Calculated properties

crystal  space group  theory  interband ε2 (3 eV)  interband ε2 (5 eV)
RhTiZn<sub>2</sub>  P2<sub>1</sub>/m  r2SCAN meta-GGA  18  9.5